{"compound": "In2BC2", "space_group": "I4/mmm", "method": "r²SCAN", "remark": "without LO-TO splitting", "highest-frequency Γ mode without LO–TO splitting [cm^-1]": 1499}
{"compound": "MgTiGa2", "space_group": "P4/mmm", "system": "-0.8% uniaxial strain along [001]", "method": "r²SCAN", "density of states within about 0.2 eV of the Fermi energy [states/eV per atom]": 0.342, "average Fermi velocity [10⁵ m/s]": 5.706, "total energy per atom referenced to zero strain [meV/atom]": 0.494, "applied uniaxial stress (σ > 0 for tension) [GPa]": -1.264}
{"compound": "Hf2ZrGa3Al6", "space_group": "Fmmm", "method": "optB88-vdW", "density of states within about 0.4 eV of the Fermi energy [states/eV per atom]": 0.321}
{"compound": "MnPbPd₂", "space_group": "Fm-3m", "method": "r²SCAN", "minimum optical phonon frequency ω_min at the Γ point (imaginary modes negative) [cm^-1]": 90.42}